Within r2SCAN ΔSCF on r2SCAN+rVV10 geometries, a C atom (in a molecule with no bond to the surface; bonded to H and 2 O) of intact adsorbed HCOOH on amorphous SiO₂ surface with OH at an areal density of 4.1 nm⁻² (coverage 0.69 per nm²) (remark: not checked against measurements; one small patch, and a learned potential made the glass; the surface is metastable, as it has a lower form; less sure, as electrons probably drifted into a level that the hole pulls down) is found to have a core-level C 1s binding-energy shift (relative to C bonded to H and 2 O in gaseous HCOOH) of -0.18 eV and a final-state (screening) part of the C 1s shift (relative to C bonded to H and 2 O in gaseous HCOOH) of -1.12 eV.

Within r2SCAN ΔSCF on r2SCAN+rVV10 geometries, a C atom (in C9H15Pt; bonded to H, 2 C and Pt, and to Ru of the surface; C-C 1.46 to 1.48 Å, C-Pt 2.41 Å, C-surface Ru 2.32 Å; one of 2 alike) of the adsorbed product of the step Pt(MeCp)Me3 → C9H15Pt* + H* (Pt(MeCp)Me3 dissociates at a C-H bond of the ring's methyl) on pristine Ru(0001) (coverage 0.99 per nm²) (remark: not checked against measurements; the product may have lower forms) is found to have a core-level C 1s binding-energy shift (relative to C bonded to H, 2 C and Pt in gaseous Pt(MeCp)Me3, 1.43, 1.43 and 2.33 Å from its heavy neighbours, after adding the adsorbate-free surface's work function) of 0.08 eV, an initial-state part of the C 1s shift (relative to C bonded to H, 2 C and Pt in gaseous Pt(MeCp)Me3, 1.43, 1.43 and 2.33 Å from its heavy neighbours, after adding the adsorbate-free surface's work function) of 2.45 eV and a final-state (screening) part of the C 1s shift (relative to C bonded to H, 2 C and Pt in gaseous Pt(MeCp)Me3, 1.43, 1.43 and 2.33 Å from its heavy neighbours, after adding the adsorbate-free surface's work function) of -2.37 eV.